Computed values

With rev-vdW-DF2, we obtain for atomically adsorbed carbon on CO-covered RuAl(100) (Al-terminated, initial CO coverage 11.2/nm²) (slab cell with a surface area of 1.07 nm²) (remark: an adsorbed state may be short-lived) a shortest bond from adsorbate C to surface Ru of 1.92 Å and a shortest bond from adsorbate C to surface Al of 1.94 Å. With rev-vdW-DF2, we obtain for CH₂/Ru(0001) precovered with p-cymene at a density of 0.6 nm⁻² (1.59 nm² cell, cymene: p-cymene) a shortest bond from adsorbate C to surface Ru of 2.07 Å, a shortest bond from adsorbate H to surface Ru of 1.82 Å and a longest C-H bond length within the adsorbate of 1.22 Å.